Simulation summary

pristine Nb(110), ordered monolayer of the phosphonic acid C8H19O3P (R-PO(OH)2 → RPO3H* + ½ H2, R = octyl), 3.72 molecules per nm², 2 per cell; rev-vdW-DF2 (remark: not checked against measurements); average reaction energy per adsorbate (uncoated surface and gas as reference, negative = favourable): -3.70 eV; area-normalised energy of reaction between the uncoated substrate and the vapour (negative when exothermic): -13.8 eV/nm²; bare-surface work function Φ_0: 4.69 eV
Rh(acac)3 adsorbed on Rh(100), acac: acetylacetonate; r2SCAN+rVV10//rev-vdW-DF2 (remark: the same calculation in rev-vdW-DF2 missed its lab check on binding energies); adsorption free energy in the harmonic approximation at 200 °C and 10 Pa: -2.05 eV; adsorption free energy in the harmonic approximation at 300 °C and 10 Pa: -1.68 eV; adsorption free energy in the harmonic approximation at 400 °C and 10 Pa: -1.32 eV
amorphous In-Zn oxide (In:Zn = 1:3), Zn atom (bonded to 4 O; 2.95 Å from the defect) at an O vacancy holding two H (charge 0; as two H on metals; the missing O was bonded to 3 In and 1 Zn; nearest metals In at 1.7 Å, Zn at 2.3 Å, In at 2.4 Å, In at 2.7 Å and In at 3.6 Å); HSE06 on r2SCAN geometries (remark: such values missed their lab check; a learned potential made the glass; the sign means little, as η is near 1); ⁶⁷Zn quadrupolar coupling constant C_Q: -22.0 MHz
HfO₂ [Pca2₁], C_{O}–C_{O} center, charge -1, spin 1/2, on the O site with 4 Hf at a mean 2.18 Å and the O site with 4 Hf at a mean 2.18 Å, about C1 symmetry, nucleus: Hf with 6 O at 2.04 to 2.26 Å and 1 C at 2.45 Å, 3.55 Å from the atom with the most spin, mean of 2 alike; HSE06 (remark: the electron may be partly the host's own); spin-up minus spin-down electron count in the atom's Voronoi cell: 0.068 electrons; s-orbital spin population in the atom's PAW sphere: 0.003 electrons; site-projected net spin of p character (PAW sphere): 0.003 electrons; d-orbital spin population in the atom's PAW sphere: 0.053 electrons